## orthorhombic WGeSi [Cmcm, #63], biaxially strained by -1% in the (010) plane
r2SCAN results
remark: doubtful
DOS within ~0.2 eV of EF: 0.116 states/eV per atom

## orthorhombic IrPtGeSi [Pmn2₁, #31]
LDA results
DOS within ~0.2 eV of EF: 0.147 states/eV per atom

## monoclinic AuAl₂Bi₂ [C2/c, #15], +1% axial strain in the [001] direction
PBE results
DOS within ~0.2 eV of EF: 0.362 states/eV per atom

## rhombohedral CoPt₂Cu₂ [R3m, #160], +3% axial strain in the [112̄0] direction
WC results
DOS within ~0.2 eV of EF: 0.809 states/eV per atom
spin polarisation in the vicinity of the Fermi level: -54.99 %
maximum site-projected spin moment: 1.780 μB

## melonite (nickel ditelluride), -1% axial strain in the [0001] direction
PBE+D3(BJ) results
DOS within ~0.2 eV of EF: 0.522 states/eV per atom
mean Fermi speed: 6.097 10⁵ m/s
strain energy Es: 0.633 meV atom⁻¹
σ (uniaxial, tension positive): -0.697 GPa

## trigonal InAl₃N₃As [P3m1, #156]
LDA results
remark: doubtful: the k-mesh, or the interpolation on it, may be too coarse
DOS within ~0.2 eV of EF: 0.136 states/eV per atom

## δ′-dititanium nitride [I4₁/amd, #141], biaxially strained by -3% in the (001) plane
LDA results
DOS within ~0.2 eV of EF: 0.355 states/eV per atom
strain energy Es: 39.17 meV atom⁻¹
⟨σ∥⟩ (tension positive): -18.63 GPa

## WReS6 [P4/mmm]
PBE results
DOS within ~0.2 eV of EF: 0.766 states/eV per atom

## monoclinic CoAl₄ [C2/m, #12], under 10 GPa pressure
rSCAN results
DOS within ~0.2 eV of EF: 0.350 states/eV per atom

## CuInO2 [P3m1], -2.25% biaxial strain in the (0001) plane
LDA results
DOS within ~0.2 eV of EF: 0.428 states/eV per atom
mean Fermi speed: 1.947 10⁵ m/s
strain energy Es: 8.281 meV atom⁻¹
⟨σ∥⟩ (tension positive): -4.466 GPa

## cubic elemental antimony [Pm3̄m, #221], under 3 GPa pressure
LDA+SOC results
remark: doubtful
DOS within ~0.2 eV of EF: 0.459 states/eV per atom

## BiP6 [C2/m]
LDA results
DOS within ~0.2 eV of EF: 0.404 states/eV per atom